DFT results

With r2SCAN on HSE06 geometries, we obtain for the complex formed by indium at the hafnium position and titanium at the hafnium position in monoclinic HfO<sub>2</sub> (charge 0, spin 1/2, about C1 symmetry, nucleus: Hf with 7 O at 2.04 to 2.21 Å, 2.21 Å from the atom with the most spin) (remark: hardly checked against measurements for such a metal; a lower, rearranged state exists; the isotropic part lacks core polarization) an A<sub>iso</sub>(¹⁷⁷Hf) of -15.3 MHz and a ¹⁷⁷Hf dipolar HFC A<sub>dip</sub> (A∥ = A<sub>iso</sub> + 2A_dip) of -0.57 MHz.

Calculations on F on O's site next to Y on Zr's site in HfZrO4 (Pc) (polar orthorhombic phase, Hf and Zr in alternate (001) planes, charge +1, spin 1/2, on the O site with 1 Hf and 2 Zr at a mean 2.11 Å, about C1 symmetry, nucleus: Hf with 7 O at 2.04 to 2.22 Å, 2.17 Å from the atom with the most spin) with PBEsol on HSE06 geometries (remark: a lower, rearranged state exists; the isotropic part lacks core polarization) yield an A<sub>iso</sub>(¹⁷⁷Hf) of -15.0 MHz and a ¹⁷⁷Hf dipolar HFC A<sub>dip</sub> (A∥ = A<sub>iso</sub> + 2A_dip) of -0.38 MHz.